DFT results

zinc blende GaP, Au_{Ga} defect, charge -1, spin 1/2, about Cs symmetry, nucleus: P with 4 Ga at 2.36 to 2.38 Å, 3.85 Å from the atom with the most spin, mean of 2 alike by HSE06 (remark: the isotropic part lacks core polarization) => weakest principal phosphorus-31 hyperfine coupling 24.8 MHz, median-magnitude eigenvalue of A(³¹P) 25.5 MHz, strongest principal phosphorus-31 hyperfine coupling 63.4 MHz